First-principles data

Crystal & System & Functional & Remark & Result \\
\hline
Ni-terminated (100) surface of δ-phase Ni2Si with adsorbed P atoms (lattice axes b < a < c) & 1.05 nm² cell & rev-vdW-DF2 & the surface itself rearranges & work function Φ at 11.5 nm⁻² 5.13 eV; Bader net charge per adsorbed species (mean) at 11.5/nm² -0.15 e \\
bare ruthenium(0001) & reaction [C2H5O]* + Ru(chd)(CO)3 → [C2H5O]Ru(chd)(CO)2* + CO (Ru(chd)(CO)3 = tricarbonyl(1,3-cyclohexadiene)ruthenium) at a full inhibitor layer of ethanol (bound by EtOH → C2H5O* + ½ H2; 5.7 per nm²), 1.57 nm² cell & r2SCAN+rVV10 & not checked against measurements; a spectator ligand has slipped on or left its metal & reaction energy to the adsorbed products, relative to the separated reactants -0.85 eV; overall reaction energy, separated reactants to separated products 0.83 eV \\
gas-phase ion-pair formation e⁻ + Sc(SiMe3)Cl2 → ScCl2⁻ + SiMe3⁺ + e⁻ & - & PBE0-D3(BJ)//ωB97X-D3(BJ) & not checked against measurements & thermodynamic energy threshold E_thr at 0 K 7.04 eV \\
InGaZnO4 (amorphous, quench rate = 270 K/ps) & O atom (bonded to 1 In and 2 Ga; 3.21 Å from the defect) at an O vacancy holding two H (charge 0; as two H on metals; the missing O was bonded to 2 In, 1 Ga and 1 Zn; nearest metals Ga at 1.8 Å, In at 2.2 Å, In at 2.3 Å, Zn at 2.3 Å and In at 3.6 Å) & r²SCAN & not checked against measurements; a learned potential made the glass; with the core hole its sign may differ & O 1s BE shift (initial state only) vs. mean O BE of the defect-free film 0.09 eV; initial-state O 1s core-level binding energy shift relative to the same atom in the defect-free structure 0.00 eV \\